Q: What does r²SCAN give for interstitial O at the Σ7 (321)[-111] symmetric tilt grain boundary in bcc W (one O atom per 0.38 nm² of GB area, tension normal to the GB at 0 K, lateral lattice parameters fixed, 60-site bicrystal, minimum width 5.5 Å, GB spacing 13 Å, strain relative to the length of the clean bicrystal)?
A: The distance between the W-W neighbours that the load stretches most (at the highest stress) is 3.67 Å, the radius of the largest void, to the nearest nucleus (at the highest stress) is 2.4 Å and the largest lateral slip between neighbouring atoms (at the highest stress) is 0.1 Å.